Computed values

a-InGaZnO (In:Ga:Zn = 5:1:6), O atom (bonded to 2 In and 2 Zn; 3.50 Å from the defect) at interstitial H (charge -1; as a hydroxyl; nearest metals Zn at 2.5 Å, Zn at 2.6 Å, Ga at 2.6 Å, Zn at 2.7 Å and Zn at 3.0 Å) | r2SCAN (remark: such values missed their lab check; a learned potential made the glass; it may ionize in a larger cell; metals trap two of the electrons, and in HSE06 such forms are almost never as stable as charge +1; includes a lasting rearrangement of the glass) | oxygen-17 quadrupolar coupling C_Q: 4.73 MHz | EFG asymmetry parameter η: 0.39
OH-terminated α-cristobalite SiO2(101) with 4.9 OH nm⁻² as single silanols, reaction O-Zr(NEtMe)3* + H → O-Zr(NEtMe)2(NMeCHMe)* + H2 (hydrogen abstraction by a radical; following O-H* + Zr(NEtMe)4 → O-Zr(NEtMe)3* + HNEtMe; the grafted Zr is bonded to one O and one OH of the surface), 1.63 nm² cell | transition-state theory on HSE06-D3(BJ)//r2SCAN+rVV10 (remark: not checked against measurements; the saddle may be that of another motion) | log10 of the reaction rate per free site (s⁻¹) from the gas phase at 1 Torr and 100 °C: 5.0 | log10 of the reaction rate per free site (s⁻¹) from the gas phase at 1 Torr and 200 °C: 5.0 | log10 of the reaction rate per free site (s⁻¹) from the gas phase at 1 Torr and 300 °C: 5.1 | log10 of the reaction rate per free site (s⁻¹) from the gas phase at 1 Torr and 400 °C: 5.1
amorphous In-Ga oxide (In:Ga = 1:2), In atom (neighbours O at 2.06, 2.12, 2.14, 2.21 and 2.29 Å; nearest metal In at 3.12 Å; 2.2 Å from the defect) at an O vacancy (charge +2; the missing O was bonded to 2 In and 1 Ga; nearest metals In at 2.2 Å, In at 2.3 Å, Ga at 2.8 Å, Ga at 3.3 Å and Ga at 3.5 Å) | r2SCAN ΔSCF (remark: not checked against measurements; a learned potential made the glass; includes a lasting rearrangement of the glass; without the cell's charged background, about 0.2 eV higher per unit of positive charge) | XPS chemical shift ΔEb of the In 3d level relative to its mean in the defect-free film: 0.61 eV
slab of Si0.5Ge0.5(100)-(2×1) with one Cl at each end of every surface dimer, one impact of a neutral 35 eV Ar atom, incident along the normal, aimed at a point 0.1 Å from the highest atom, which is Cl, on a line that passes 0.10 Å from Cl 2.0 Å above the top and 0.75 Å from Ge at the top, slab at 0 K, at the moment of the greatest force on the projectile | r2SCAN molecular dynamics (remark: one trajectory, not a mean) | force on the incident particle: 53.0 eV/Å | rNN(projectile–Cl): 1.45 Å | projectile position along the inward surface normal, with the highest host atom as zero: -3.27 Å | Ek(projectile): 9.86 eV
W in Pm-3n, Na on W's site, the lowest of the inequivalent sites | RPBE on r2SCAN geometries (remark: not checked against measurements) | heat of solution of Na from bulk sodium: 4.32 eV
sp²-bonded amorphous phase of BN, reaction B-N + H2S → B-SH + H-N of one molecule with one B-N bond, lowest found in a search over such bonds | r2SCAN+rVV10 (remark: this method missed its lab check on reaction energies; the glass is a bond-switching model) | reaction energy ΔE referenced to the isolated molecule and the bare glass, negative if favorable: -2.03 eV
zb-Zn0.67Mg0.33O:Ca with Ca on 16.7% of cation sites, stress-free, one quasi-random Zn24Mg16Ca8O48 cell | PBEsol (remark: not checked against measurements) | lattice constant a: 4.650 Å
gallium(III) nitride, complex of an iron dopant on a gallium site and a tin dopant on a gallium site, charge +1, spin 5/2, about Cs symmetry, nucleus: Sn with 4 N at 2.03 to 2.04 Å, part of the defect, 3.24 Å from the atom with the most spin | r2SCAN on HSE06 geometries (remark: the isotropic part lacks core polarization) | ¹¹⁹Sn isotropic hyperfine parameter: -25.2 MHz | anisotropic part (A∥ − a)/2 of the ¹¹⁹Sn hyperfine interaction: -2.23 MHz
surface reaction MoO2Cl2(ads) + B(ads) → MoO2Cl(ads) + BCl(ads) on Mo(321) bearing 16.2 preadsorbed B per nm², 1.11 nm² cell | harmonic transition-state theory on r2SCAN+rVV10//rev-vdW-DF2 (remark: the same calculation in rev-vdW-DF2 missed its lab check on clean surfaces' barriers; it may split as it lands; the barrier may be far too high, as the path may not begin at the reactant's lowest pose; the surface itself rearranges; the layer rearranges into a higher form than its reference, and a lower one may exist; the search may have missed a lower arrangement of the layer; may be too fast, as any rise to the separated fragments isn't counted) | log10 of the forward rate constant in s⁻¹ at 200 °C, per site at unit coverages: -2.5 | log10 of the forward rate constant in s⁻¹ at 300 °C, per site at unit coverages: 0.2 | log10 of the forward rate constant in s⁻¹ at 400 °C, per site at unit coverages: 2.1
interstitial O near the interface of HfO2/SiO2 on Si(001), 0.9 Å into the amorphous HfO2 from interface 2, the first interface of SiO2 with HfO2, bonded to 1 Hf + 1 O + 1 Si at charge 0, bonded to 1 Hf + 2 Si at charge -2, Fermi level at the VBM of Si, against O2 molecules | r2SCAN (remark: one site in one model; the defect moves or rebonds away from this site; its depth differs with its charge; not checked against measurements) | formation energy, charge state -1: 0.07 eV
baddeleyite (zirconium oxide), complex of a magnesium dopant on a zirconium site and a silicon dopant on a zirconium site, charge -1, spin 1/2, about C1 symmetry, nucleus: Si with 4 O at 1.60 to 1.68 Å, part of the defect, 3.28 Å from the atom with the most spin | PBEsol on HSE06 geometries (remark: this charge is never the stable one) | local spin population from Voronoi analysis: 0.000 electrons
hafnium dioxide in #29, complex of a fluorine dopant on an oxygen site and a lanthanum dopant on a hafnium site, charge -1, spin 1/2, on the O site with 3 Hf at a mean 2.10 Å, about C1 symmetry, nucleus: La with 7 O at 2.20 to 2.77 Å and 1 F at 2.47 Å, part of the defect, 3.82 Å from the atom with the most spin | r2SCAN on HSE06 geometries (remark: this charge is never the stable one; the electron may be partly the host's own) | local spin population from Voronoi analysis: 0.004 electrons
a-Al2O3 with 7.2 surface OH sites per nm², band of the O-H stretch of hydrogen-bonded OH bonded to two Al (the higher in wavenumber of 2 such; one mode per cell), 1.1 nm² cell | r2SCAN+rVV10 (remark: not checked against measurements; one small patch, and a learned potential made the glass) | out-of-plane IR intensity per cell: 72 km/mol
hafnium zirconate in #7, complex of a lanthanum dopant on a hafnium site and an oxygen vacancy, polar orthorhombic phase, Hf and Zr in alternate (001) planes, charge 0, spin 1/2, on the O site with 2 Hf and 1 Zr at a mean 2.11 Å, about C1 symmetry, nucleus: O with 2 Hf at 2.03 to 2.24 Å and 1 Zr at 2.15 Å, 4.02 Å from the atom with the most spin | r2SCAN on HSE06 geometries | ¹⁷O quadrupole coupling constant: 1.53 MHz | local spin population from Voronoi analysis: 0.034 electrons
amorphous oxide of Ga and Zn in the atomic ratio 5:1, Ga atom (with a share of the trapped electrons; neighbours O at 1.86, 1.87 and 1.91 Å; nearest metal Ga at 2.40 Å; 2.39 Å from the defect) at interstitial H (charge -1; as a hydroxyl; nearest metals Ga at 2.3 Å, Ga at 2.4 Å, Ga at 2.4 Å, Zn at 2.7 Å and Ga at 3.1 Å) | r2SCAN (remark: not checked against measurements; a learned potential made the glass; metals trap two of the electrons; includes a lasting rearrangement of the glass; without the cell's charged background, about 0.2 eV higher per unit of positive charge; with the core hole its sign may differ) | initial-state Ga 1s binding energy relative to the average for gallium in the defect-free film: -0.46 eV | Ga 1s BE shift (initial state only, same atom, defective minus pristine): -0.18 eV
normal spinel magnesium aluminum oxide, ruthenium dopant on a magnesium site | HSE06 | zero-phonon transition energy for electron capture by the q = +1 defect: 3.91 eV | reorganization energy for electron capture by the q = +1 defect: 1.01 eV | mean phonon energy Eph for capture of an electron by the +1 charge state: 94 meV | S (Huang–Rhys, lower bound) for e⁻ capture at q = +1: 10.8 | classical ΔEb for nonradiative electron capture at charge +1: 2.07 eV | luminescence band maximum for radiative capture of an electron by the defect with charge +1: 2.89 eV
NH/TiN(111) (1 ML, bulk-continuation N sites), surface Ti atom (bonded to 3 N, and to 3 O of the adsorbate; 1.0 Å above the adsorbate-free surface's top heavy atom) beside intact adsorbed O3, coverage 1.08 per nm² | r2SCAN ΔSCF on r2SCAN+rVV10 geometries (remark: its lab check passed, but had no case like this; an idealized termination; at best metastable, as a reacted form is lower; a bond of the surface opens) | Ti 2p3/2 binding energy shift relative to the substrate peak: 1.11 eV | initial-state part of BE(Ti 2p3/2) − BE(substrate Ti 2p3/2): 0.28 eV | final-state component of the Ti 2p3/2 CLS (referenced to the substrate line): 0.83 eV
reaction Co(acac)2(g) → Co(s) + 3 C2H4(g) + 4 CO(g) + H2(g), acac: acetylacetonate | r2SCAN+rVV10//rev-vdW-DF2 (remark: this method missed its lab check, putting depositions too far uphill) | ΔEel for the reaction: 7.76 eV | free energy of reaction, ΔGr, at 200 °C and a partial pressure of 1 bar for each gas: 1.84 eV | free energy of reaction, ΔGr, at 300 °C and a partial pressure of 1 bar for each gas: 0.75 eV | free energy of reaction, ΔGr, at 400 °C and a partial pressure of 1 bar for each gas: -0.32 eV
AlCl adsorbed on Al-terminated NiAl(100) | rev-vdW-DF2 | ΔZPVE on adsorption: 0.04 eV | q_ads (Bader): -0.09 e | ΔWF on adsorption, 1.0 nm² per adsorbate: 0.88 eV | top harmonic vibrational frequency of the adsorbed species: 513 1/cm
CuAl2 in I4/mcm, V migration by the vacancy mechanism, on Al's site, paired with a vacancy of Al | r2SCAN | Bader atomic charge of vanadium in the transition-state configuration: 0.64 e | transition-state vanadium magnetic moment: 2.41 μ_B | saddle-point relaxation volume: -1.3 Å3 | shortest V-Cu interatomic distance at the saddle point: 2.66 Å | shortest V-Al interatomic distance at the saddle point: 2.67 Å
bare Al(111) slab, Cl atom (in AlCl2; bonded to Al, and to Al of the surface) of the adsorbed product of the step AlCl3 → AlCl2* + Cl*, coverage 0.91 per nm² | RPBE ΔSCF on r2SCAN+rVV10 geometries (remark: not checked against measurements; the product may have lower forms) | Cl 2p3/2 binding energy shift relative to Cl bonded to Al in gas-phase AlCl3 (work function of the adsorbate-free surface added): -3.26 eV
a-InGaZnO (In:Ga:Zn = 1:4:1), O atom (bonded to 1 In and 2 Ga at 1.82 to 2.16 Å), defect-free, quenched sample 7 | HSE06 on r2SCAN geometries (remark: such values missed their lab check; a learned potential made the glass) | oxygen-17 quadrupolar coupling C_Q: 5.21 MHz
β-Si3N4(10-10) with 4.5 NH2/nm² and 4.5 NH/nm², band of the Si-N stretch of NH2 bonded to Si (3 modes per cell), 1.3 nm² cell | rev-vdW-DF2 | mean bond length ⟨r⟩ of the stretching bonds: 1.742 Å
hafnon (hafnium orthosilicate), complex of a nitrogen dopant on an oxygen site and an yttrium dopant on a hafnium site, charge 0, spin 1, about Cs symmetry, nucleus: N with 1 Si at 1.77 Å, 1 Hf at 2.23 Å and 1 Y at 2.68 Å, part of the defect and with the most spin | HSE06 | ¹⁴N A-tensor eigenvalue of smallest magnitude: -22.4 MHz | intermediate-magnitude principal value of the ¹⁴N hyperfine tensor: 39.1 MHz | ¹⁴N HFC tensor principal value of greatest magnitude: 41.7 MHz | core polarisation term of the ¹⁴N isotropic HFCC: -41.4 MHz
NbSi2 in P6222, free-standing 1.13 nm thick (10-11) film, 29 atomic layers, both faces Si-terminated and cut 0.67 Å above the next Si layer | RPBE on rescaled r2SCAN geometries (remark: not checked against measurements; partly reconstructed from the ideal cut) | E − E_bulk per atom (0 K, μ of excess atoms set to that of diamond-cubic Si): 0.296 eV/atom | E_excess/A_nominal at 0 K (surplus atoms vs. diamond Si): 1.81 J/m^2
aluminium nitride, complex of a calcium dopant on an aluminum site and an aluminum vacancy, net spin 2 μB at charge -2 and 1 μB at charge -3, in a metastable form at charge -2 | r2SCAN (remark: the pair isn't bound at some charges; this method missed its lab check) | (2-/3-) triple acceptor level above the valence band: 2.14 eV | (2-/3-) triple acceptor level below the conduction band: 2.77 eV
CH3CH2CHCH2(ads) on Ir(100) | RPBE//rev-vdW-DF2 (remark: the same calculation in rev-vdW-DF2 missed its lab check) | energy of adsorption (negative = exothermic): -0.60 eV | formation energy with CH4(g) and H2(g) as reference states: 3.23 eV
Ge_Ni in a-Ni55W45, mean over sites | r2SCAN (remark: a learned potential made the glass) | Bader charge on the Ge atom: -0.27 e | VB(Ge): 13.5 Å3 | local magnetic moment of Ge: 0 μ_B | d_min(Ge–X), X = any neighbouring atom: 2.32 Å
rhombohedral lanthanum aluminum oxide in #167, complex of a magnesium dopant on an aluminum site and a nitrogen dopant on an oxygen site, charge +2, C1 symmetry | RPBE at r2SCAN's lattice | interatomic distance d_N–O from the defect N, averaged over 2 adjacent O atoms: 1.498 Å
bare ruthenium (0001) substrate, band of the rock of CH3 bonded to C (mixed with the antisymmetric N-C stretch of CH bonded to two C and N; the highest in wavenumber of 5 such; 2 modes per cell) at the reacting site after the step SiH3(NiPr2) → SiH3* + NiPr2*, 1.0 nm² cell | PBEsol (remark: such values missed their lab check in r2SCAN+rVV10; the product may have lower forms) | intensity-weighted band centre (harmonic): 1143 1/cm
monoclinic Hf0.5Zr0.5O2, space group P21/c, doped with barium (3.12% of cation sites) and containing 1.56% compensating oxygen vacancies, clamped to the polar phase's (111) plane at -1% biaxial strain, in its own lowest orientation, one quasi-random Zr16Hf15BaO63 cell | r2SCAN+rVV10 (remark: not checked against measurements; the monoclinic phase is strongly distorted) | relative energy with respect to the ferroelectric Pca2_1 film: 41.7 meV per formula unit
4H-carborundum, complex of a vanadium dopant on a silicon site and a carbon vacancy, 4H polytype, charge +1, spin 1, on the hexagonal site of C and the hexagonal site of Si, about C3v symmetry, nucleus: C with 3 Si at 1.86 to 1.89 Å and 1 V at 2.01 Å, 2.01 Å from the atom with the most spin, mean of 3 alike | HSE06 | A(¹³C) principal value (smallest in magnitude): -14.5 MHz | principal ¹³C hyperfine coupling constant of intermediate magnitude: -15.1 MHz | largest-magnitude principal component of the carbon-13 HFC tensor: -15.8 MHz | part of the ¹³C hyperfine constant a_iso due to core-electron spin polarization: 2.88 MHz